First-principles data

a Σ11(113) grain boundary in copper with sulfur occupying interstitial position 1 was studied in r²SCAN (VASP, on a learned potential's structure, mesh ang: 32), where its energy of segregation per defect equals -0.23 eV.